1. Y-segregated Σ5(310) GB in Al: PBE boundary energy σGB -0.378 J/m², ideal work of adhesion 1.98 J/m², segregation energy of the least favorably bound solute -1.39 eV, grain boundary expansion 1.15 angstrom
2. CoSn17Se35Br in #8: r2SCAN+rVV10 formation enthalpy -0.44 eV per atom
3. Ce2BiN2 in #139, (001)-oriented surface: r2SCAN+rVV10 surface energy σ 1.07 J/m²
4. La3SnB in #221: r2SCAN+rVV10 net magnetic moment μ 0.00 Bohr magnetons per atom
5. GdOBr in Pmmn: r2SCAN+rVV10 density ρ 5.74 g cm⁻³, decomposition energy (negative if stable) 128 meV atom⁻¹, E_coh 5.96 eV per atom
6. NV⁻ center in diamond with 0.5% ¹³C under (+0.5, +0.5, 0)% strain: PBE (216 sites) and PyCCE ¹³C Fermi contact term at C1 117 MHz, average number of nuclear-spin memories per center 0.176, Ramsey dephasing time 3.96 µs, T2^Hahn 1.95 ms
7. LaGdAl2O6 in R32: r2SCAN (remark: the magnetic order is undecided) max. atomic moment 6.88 μB, net magnetization 0.77 T, energy of the lowest non-ferromagnetic order relative to the ferromagnetic state 0.0 meV per magnetic atom
8. Ir2RuSi in I4/mcm: r2SCAN net magnetic moment μ 0.00 Bohr magnetons per atom
9. Y3InZrN4 in #129: r2SCAN density ρ 6.22 g cm⁻³, decomposition energy (negative if stable) 130 meV atom⁻¹, E_coh 6.03 eV per atom, DOS at the Fermi level 0.18 per eV per atom
10. NdIr3B2 in #191: PBEsol average volume per atom 13.5 Å3/atom
11. Tl2SnCl4F2 in #12: r2SCAN+rVV10 net magnetic moment μ 0.00 Bohr magnetons per atom
12. Lu5Rh3 in #193: PBE density ρ 11.18 g cm⁻³, decomposition energy (negative if stable) -1 meV atom⁻¹, E_coh 5.50 eV per atom, DOS at the Fermi level 0.86 per eV per atom